Calculated properties

compound	system	functional	remark	result
TiN(111) with 1 ML of O in the next N positions and H on 1/3 of the O, holding the O-WF5* left by O-H* + WF6 → O-WF5* + HF	reaction WF5* + H2 → WHF4* + HF, 0.93 nm² surface unit cell, gas-phase pressure of 10 Pa	transition-state theory on rev-vdW-DF2//r²SCAN+rVV10	not checked against measurements	log10(r_net / s⁻¹) per site at 150 °C, competing reactions neglected -20.1; log10(r_net / s⁻¹) per site at 250 °C, competing reactions neglected -15.8; log10(r_net / s⁻¹) per site at 350 °C, competing reactions neglected -12.9; log10(r_net / s⁻¹) per site at 450 °C, competing reactions neglected -10.7
clean W(110) surface	reaction C7H18NO2Si* → C3H8N* + C4H10O2Si* at a full inhibitor layer of (3-aminopropyl)triethoxysilane (bound by APTES → SiC7H18NO2* + C2H5O*; 1.3 per nm²), 1.48 nm² surface unit cell	transition-state theory on optB88-vdW//r²SCAN+rVV10	r2SCAN+rVV10 missed its lab check on layers' densities and losses; faster ways of decomposing weren't searched; the product can fall back, so it assumes a further step that takes 1 s; the products may lie far above their lowest places; with estimated vibrations	log10(r_net / s⁻¹) per site at 150 °C, competing reactions neglected -1.9; log10(r_net / s⁻¹) per site at 250 °C, competing reactions neglected -1.6; log10(r_net / s⁻¹) per site at 350 °C, competing reactions neglected -1.4; log10(r_net / s⁻¹) per site at 450 °C, competing reactions neglected -1.2
clean, unfunctionalized surface of amorphous HfO2	reaction HfCp(NMe2)3 → Hf(C5H5)(NMe2)2* + NMe2* (HfCp(NMe2)3 = (cyclopentadienyl)tris(dimethylamido)hafnium), 1.19 nm² surface unit cell, gas-phase pressure of 10 Pa	transition-state theory on optB88-vdW//r²SCAN+rVV10	r2SCAN+rVV10 missed its lab check on sticking probabilities; crowded by its periodic images; one patch of a glass that a learned potential made	Arrhenius parameter Ea for the rate constant from the adsorbed state at 250 °C 0.22 eV; log10(k/s⁻¹) from the adsorbed state at 250 °C 11.5
amorphous WO3 surface bearing 4.1 OH groups per square nanometer, a model of the native oxide on W metal	reaction Ru(EtCp)(dmpd) → C14H19Ru* + H* (by C-H scission; Ru(EtCp)(dmpd) = (2,4-dimethylpentadienyl)(ethylcyclopentadienyl)ruthenium), 1.46 nm² surface unit cell, gas-phase pressure of 10 Pa	transition-state theory on r²SCAN+rVV10	this method missed its lab check on sticking probabilities; a by-product's leaving isn't counted; an upper limit; from a constrained structure, not a true saddle; its electronic state is in doubt; one patch of a glass that a learned potential made; the product can fall back, so it assumes a further step that takes 1 s; with estimated vibrations	log10(r_net / s⁻¹) per site at 150 °C, competing reactions neglected -17.5; log10(r_net / s⁻¹) per site at 250 °C, competing reactions neglected -15.5; log10(r_net / s⁻¹) per site at 350 °C, competing reactions neglected -15.4; log10(r_net / s⁻¹) per site at 450 °C, competing reactions neglected -15.3
clean Cu(110) surface	reaction HfCl4 → HfCl3* + Cl* at a full inhibitor layer of (dimethylamino)trimethylsilane (bound by SiMe3(NMe2) → SiC5H14N* + ½ H2; 1.9 per nm²), 1.08 nm² surface unit cell, gas-phase pressure of 10 Pa	transition-state theory on optB88-vdW//r²SCAN+rVV10	not checked against measurements; a product has no bond to the surface, and might desorb; from a constrained structure, not a true saddle; the inhibitors move aside, over an unknown barrier; the product can fall back, so it assumes a further step that takes 1 s; with estimated vibrations	log10(r_net / s⁻¹) per site at 150 °C, competing reactions neglected -1.8; log10(r_net / s⁻¹) per site at 250 °C, competing reactions neglected -3.8; log10(r_net / s⁻¹) per site at 350 °C, competing reactions neglected -5.2
NH2/NH-terminated amorphous Si3N4 (4.3 NH2/nm², 4.3 NH/nm²)	Mo(C6H6)2 adsorbed on a full inhibitor layer of acetylacetone (enol) (bound by Hacac + NH2* → C5H7O2* + NH3; 3.4 per nm²), less one molecule per cell,, 1.16 nm² surface unit cell	r²SCAN+rVV10	not checked against measurements; a structure isn't fully relaxed; one patch of a glass that a learned potential made; the slab has a lower form	energy change on adsorption of the intact molecule (negative if bound) -0.69 eV
clean Pt(111) surface	tetrakis(dimethylamido)hafnium adsorbed on a full inhibitor layer of pyridine (bound by pyridine → C5H4N* + ½ H2; 4.2 per nm²), less one molecule per cell,, 1.67 nm² surface unit cell	optB88-vdW//r²SCAN+rVV10	not checked against measurements	energy change on adsorption of the intact molecule (negative if bound) -1.07 eV
clean Ru(0001) surface	reaction C7H5O* + H2 → benzaldehyde + H* at a full inhibitor layer of benzaldehyde (bound by benzaldehyde → C7H5O* + ½ H2; 2.5 per nm²), 1.57 nm² surface unit cell	rev-vdW-DF2//r²SCAN+rVV10	r2SCAN+rVV10 missed its lab check on layers' densities and losses	ΔE‡ relative to the separated reactants 0.04 eV; largest step barrier relative to a minimum on the path 0.18 eV; ΔE, separated reactants → adsorbed products -0.70 eV; E(separated products) − E(separated reactants) 2.18 eV; reaction energy for desorption of the gaseous product 2.88 eV
SiOCH, modeled as methylated amorphous SiO2 with 2.8 Si-CH3 and 1.4 OH per nm²	dicobalt hexacarbonyl tert-butylacetylene adsorbed on a full inhibitor layer of (dimethylamino)trimethylsilane (bound by SiMe3(NMe2) + H* → SiC3H9* + C2H7N; 0.7 per nm²), 1.45 nm² surface unit cell	r²SCAN+rVV10	one patch of a glass that a learned potential made; the slab may have a lower form	nearest-neighbor distance from the molecule's O to surface Si 3.18 angstrom; height of the precursor's Co relative to the undisturbed layer's topmost non-H atom -0.2 angstrom; adsorbate net charge from Bader analysis -0.03 e
amorphous Al2O3 with 7.2 OH per nm²	reaction acetone → acetone* (bound by its C and its O, with one of the surface's OH pulled off it and onto the C in the product's settled form), 1.11 nm² cell, gas at 10 Pa	transition-state theory on ωB97M-V//r²SCAN+rVV10	r2SCAN+rVV10 missed its lab check on sticking probabilities; a lower path may exist; one patch of a glass that a learned potential made; the slab has a lower form	log10 kr (reverse reaction, kr in s⁻¹) at 250 °C 5.6
clean Mo(110) surface	reaction MoCl5 → MoCl4* + Cl* at a full inhibitor layer of butyltrihydroxysilane (bound by Si(nBu)(OH)3 → SiC4H11O3* + ½ H2; 5.2 per nm²), less one molecule per cell,, 1.54 nm² surface unit cell, gas-phase pressure of 10 Pa	transition-state theory on optB88-vdW//r²SCAN+rVV10	not checked against measurements; each molecule is taken to wait as the bound ion; from a constrained structure, not a true saddle; the adsorbed precursor is ionized, so this holds only at about one per cell; the product can fall back, so it assumes a further step that takes 1 s; the reference layer relaxed to a lower form; the top is only an upper limit; the top may be a constrained point on the way into the layer; with estimated vibrations	log10(r_net / s⁻¹) per site at 250 °C, competing reactions neglected -6.2; log10(r_net / s⁻¹) per site at 400 °C, competing reactions neglected -6.0; log10(r_net / s⁻¹) per site at 550 °C, competing reactions neglected -7.4
uncovered cubic TaN(100) in a distorted form	reaction HfCl4 → HfCl3* + Cl* at a full inhibitor layer of bis(dimethylamino)dimethylsilane (bound by SiMe2(NMe2)2 → SiC4H12N* + C2H6N*; 1.3 per nm²), 1.54 nm² surface unit cell, gas-phase pressure of 10 Pa	transition-state theory on rev-vdW-DF2//r²SCAN+rVV10	not checked against measurements; its electronic state is in doubt; the ideal slab's distortion is peculiar to this cell; the product can fall back, so it assumes a further step that takes 1 s; with estimated vibrations	log10(r_net / s⁻¹) per site at 150 °C, competing reactions neglected -5.5; log10(r_net / s⁻¹) per site at 250 °C, competing reactions neglected -6.7; log10(r_net / s⁻¹) per site at 350 °C, competing reactions neglected -7.9
hydroxylated h-La2O3(0001) with 10.0 OH nm⁻²	tricarbonyl(trimethylenemethane)ruthenium adsorbed on a full inhibitor layer of aniline (bound by aniline + OH* → C6H6N* + H2O; 3.3 per nm²), less one molecule per cell,, 1.20 nm² surface unit cell	r²SCAN+rVV10	the slab has a lower form; the surface has many forms, and lower ones may exist	shortest H···H distance between the molecule and an inhibitor 2.00 angstrom; height of the precursor's Ru relative to the undisturbed layer's topmost non-H atom 0.4 angstrom; adsorbate net charge from Bader analysis -0.04 e
hydroxylated wurtzite ZnO(0001), with 5.6 bridging OH per nm²	reaction HfCl4 → HfCl3* + Cl* at a full inhibitor layer of (dimethylamino)trimethylsilane (bound by SiMe3(NMe2) + H* → SiC3H9* + C2H7N; 2.8 per nm²), less one molecule per cell,, 1.44 nm² cell	ωB97M-V//r²SCAN+rVV10	not checked against measurements; the polar slab has an unscreened field	ΔE‡ relative to the separated reactants -3.22 eV; Ea from the adsorbed state 0.54 eV; ΔE, separated reactants → adsorbed products -3.31 eV